Calculated properties

At the transition-state theory on rev-vdW-DF2//r²SCAN+rVV10 (no better than guessing on published processes) level, the initial uptake of tricarbonyl(2,3-dimethylbutadiene)ruthenium with no inhibitor on bare C54-TiSi2(001) versus methylated amorphous SiO2 (a model of SiOCH), with 2.8 Si-CH3 and 1.4 OH per nm² (under 10 Pa of precursor) (remark: this method missed its lab check on sticking probabilities; first steps on ideal surfaces, not a film's selectivity; one patch of a glass that a learned potential made; the limits are for a further step that takes 1 s or no time; the slab has a lower form; the slab may have a lower form; this approach missed its lab check on selectivity; uptake on SiOCH may be too low; uptake on TiSi2(001) may be too high) shows a lower bound on log₁₀(r_TiSi2(001)/r_SiOCH) at 250 °C of 12.6, a lower bound on log₁₀(r_TiSi2(001)/r_SiOCH) at 350 °C of 11.6, an upper bound of the log10 uptake-rate ratio of TiSi2(001) to SiOCH at 250 °C of 15.0 and an upper bound of the log10 uptake-rate ratio of TiSi2(001) to SiOCH at 350 °C of 14.0.